{"formula": "AuIr", "sg": "Pm-3m", "xc": "DFT-LDA", "density of states within about 0.2 eV of the Fermi level [states/eV per atom]": 1.483, "largest spin moment on one atom [μB]": 0.001}
{"formula": "MnP-type PtGe", "sg": "Pnma", "case": "+2.25% biaxial strain in the (001) plane", "xc": "GGA-PBEsol", "density of states within about 0.2 eV of the Fermi level [states/eV per atom]": 0.245}
{"formula": "MoSi2Ti", "sg": "Pmm2", "xc": "r²SCAN", "density of states within about 0.2 eV of the Fermi level [states/eV per atom]": 0.426, "mean Fermi velocity [10⁵ m/s]": 5.633}
{"formula": "Heusler Co2MnSi", "sg": "Fm-3m", "case": "lattice parameters set to MnCo2Ge values", "xc": "GGA-PBEsol", "density of states within about 0.2 eV of the Fermi level [states/eV per atom]": 0.322, "mean Fermi velocity [10⁵ m/s]": 4.923, "spin polarisation near the Fermi level [%]": 99.39, "largest spin moment on one atom [μB]": 2.902, "experimental value": "unstrained Co2MnSi (Heusler, Fm-3m): ordered moment = 3.57 μB (for Mn)"}
{"formula": "MoSiZr", "sg": "P-62m", "case": "lattice parameters set to ZrRuSi values", "xc": "TPSS", "density of states within about 0.2 eV of the Fermi level [states/eV per atom]": 0.993}
{"formula": "SnSi3", "sg": "R3m", "case": "on the lattice of GeSi3", "xc": "GGA-PBE", "density of states within about 0.2 eV of the Fermi level [states/eV per atom]": 0.070}
{"formula": "Mo2PdPt3", "sg": "Pmm2", "case": "+2% (001) biaxial strain", "xc": "r²SCAN", "density of states within about 0.2 eV of the Fermi level [states/eV per atom]": 0.612}
{"formula": "CrHTa", "sg": "Amm2", "xc": "PW91", "density of states within about 0.2 eV of the Fermi level [states/eV per atom]": 0.593, "mean Fermi velocity [10⁵ m/s]": 3.920}